Computed values

Q: What does PBE give for the (100) surface of B2Te5 (I4/m) (8.0 Å film)?
A: The surface formation energy is 0.1 J m-2.

Q: What does PBEsol give for the Zr$_{2}$CN(1 0 0) surface (P4/nmm) (4.9 Å film)?
A: The surface formation energy is 3.4 J m-2.

Q: What does MACE-MPA-0 (machine-learned potential) give for the Hf$_{2}$ZrCN$_{2}$(10-10) surface (P-3m1) (8.4 Å film)?
A: The surface formation energy is 2.7 J m-2.

Measurements on Ga (Cmce) find a mean surface energy of 0.77 J/m² (293 K).
Q: What does PET-OMat-S (machine-learned potential) give for the alpha-gallium(0 1 0) surface (7.6 Å film)?
A: The surface formation energy is 0.7 J m-2.

Task: estimate the PBEsol result for the AgCu(11-20) surface (P3m1) (5.5 Å film).
Answer: surface formation energy 1.3 J m-2

In the lab, InAs (F-43m) shows a surface energy of 0.43 J/m² (single crystal, (110) face, indentation).
Q: What does LDA give for the 2H-indium arsenide(10-10) surface (14.9 Å film) (remark: doubtful: it includes the strain energy of another functional's geometry)?
A: The surface formation energy is 0.6 J m-2.

Q: What does PET-MAD-S 1.6 (machine-learned potential) give for the (11-20) face of LuKF4 (R-3m, No. 166) (5.9 Å slab)?
A: The surface formation energy is 0.5 J m-2.

Q: What does PBEsol give for the (001) surface of Cu5Al (P2/m) (19.0 Å film) (remark: doubtful: it includes the strain energy of another functional's geometry)?
A: The surface formation energy is 2.0 J m-2.

Q: What does MACE-MPA-0 (machine-learned potential) give for the In$_{5}$P$_{4}$As(1 0 0) surface (Imm2) (8.5 Å film)?
A: The surface formation energy is 0.5 J m-2.

Task: estimate the PBEsol result for the Cr$_{3}$Te$_{2}$Se(11-20) surface (P-6m2) (5.7 Å film).
Answer: surface formation energy 0.6 J m-2

Task: estimate the SevenNet-0 (machine-learned potential) result for the PtNiAl$_{2}$(1 0 0) surface (I4/mmm) (6.2 Å film).
Answer: surface formation energy 1.1 J m-2

Q: What does PBE give for the (11-20) surface of RhCo (P-6m2) (4.0 Å film)?
A: The surface formation energy is 2.3 J m-2.

Task: estimate the LDA result for the Cs$_{2}$KRbS$_{6}$(0 1 0) surface (Cm) (7.6 Å film) (remark: doubtful: it includes the strain energy of another functional's geometry).
Answer: surface formation energy 0.3 J m-2

Task: estimate the MACE-MPA-0+D3(BJ) (machine-learned potential) result for the (1 0 0) face of magnesium metasilicate (MgSiO$_{3}$) (C2/m) (15.6 Å film).
Answer: surface formation energy 1.2 J m-2

Task: estimate the PBE result for the (0001) face of tin dioxide (SnO$_{2}$) (P3$_{2}$21) (6.4 Å film).
Answer: surface formation energy 0.8 J m-2

Task: estimate the MEAM (force field) result for the (11-20) face of iron palladium (FePd) (P-6m2) (5.4 Å film).
Answer: surface formation energy 2.0 J m-2